Calculated properties

Within r²SCAN, the (100) surface of Sc2TeO6 [P42/mnm] is found to have a surface energy σ of 1.34 J/m^2.
A (110)-oriented surface of La$_{4}$N$_{3}$F [Cmmm, #65] was studied in r²SCAN, where its surface energy σ equals 1.04 J/m^2.
Within r2SCAN+U+rVV10, the (11-1) surface of LaNi4(AsO3)(AsO5)(AsO4) [P1] is found to have a surface energy σ of 1.01 J/m^2.
A (102)-oriented surface of Ba$_{2}$MgF$_{6}$ [I4/mmm, #139] was studied in r²SCAN (remark: perhaps lowered by a distortion), where its surface energy σ equals 0.63 J/m^2.
The (101) surface of Bi24PdSb7S48 [P1] was studied in r2SCAN+rVV10 (remark: may be polar), where its surface energy σ equals 0.40 J/m^2.
The (111) surface of Cu3FeSe4 [P-43m] was studied in r²SCAN, where its surface energy σ equals 0.43 J/m^2.
Within r2SCAN+U, a (110)-oriented surface of Tl$_{2}$Mn$_{3}$F$_{8}$ [Cmmm, #65] (remark: may be polar) is found to have a surface energy σ of 0.50 J/m^2.
Within r²SCAN, the (001) surface of Hf2ZrN4 [Cmcm] (another cut) (remark: may be polar) is found to have a surface energy σ of 1.89 J/m^2.
Within r²SCAN, a (010)-oriented surface of SrAg$_{2}$SiS$_{4}$ [I222, #23] is found to have a surface energy σ of 0.32 J/m^2.
A (211)-oriented surface of Mg$_{8}$In [I4/mmm, #139] was studied in r²SCAN, where its surface energy σ equals 0.73 J/m^2.
Within r²SCAN, the (021) surface of Gd24BiGa7O48 [Cm] is found to have a surface energy σ of 0.99 J/m^2.
Within r²SCAN, a (11$\bar{2}$0)-oriented surface of MgPt$_{6}$Al$_{8}$ [R$\bar{3}$, #148] is found to have a surface energy σ of 1.53 J/m^2.
Within r²SCAN, a (10$\bar{1}$3)-oriented surface of TiVB$_{4}$ [P6/mmm, #191] is found to have a surface energy σ of 3.12 J/m^2.
A (111)-oriented surface of Bi$_{24}$V$_{2}$O$_{41}$ [P222, #16] was studied in r²SCAN, where its surface energy σ equals 0.53 J/m^2.
Within r²SCAN, the (001) surface of BaAu2As4 [Fddd] (remark: may be polar) is found to have a surface energy σ of 0.64 J/m^2.
Within r²SCAN, a (011)-oriented surface of Na$_{4}$Bi$_{2}$O$_{5}$ [P$\bar{1}$, #2] is found to have a surface energy σ of 0.41 J/m^2.
Within r2SCAN+rVV10, a (110)-oriented surface of In$_{2}$BiAs [I$\bar{4}$2d, #122] is found to have a surface energy σ of 0.53 J/m^2.
A (311)-oriented surface of normal spinel ZnFe$_{2}$O$_{4}$ was studied in r²SCAN (remark: may be polar), where its surface energy σ equals 1.28 J/m^2.
Within r²SCAN, a (114)-oriented surface of TaNi$_{3}$Pt$_{4}$ [I4/mmm, #139] is found to have a surface energy σ of 1.96 J/m^2.
A (041)-oriented surface of Ca$_{2}$LaIr [Cmcm, #63] was studied in r2SCAN+rVV10, where its surface energy σ equals 0.66 J/m^2.
Within r²SCAN, a (101)-oriented surface of HfRhGa [Pnma, #62] is found to have a surface energy σ of 1.64 J/m^2.
Within r²SCAN, the (130) surface of CaPdSn2 [Cmcm] is found to have a surface energy σ of 0.65 J/m^2.
The (11-1) surface of SrLaNiRuO6 [Pc] was studied in r²SCAN (remark: may be polar), where its surface energy σ equals 1.48 J/m^2.
Within r²SCAN, the (221) surface of Hf2Be2Ga [P4/mbm] is found to have a surface energy σ of 2.36 J/m^2.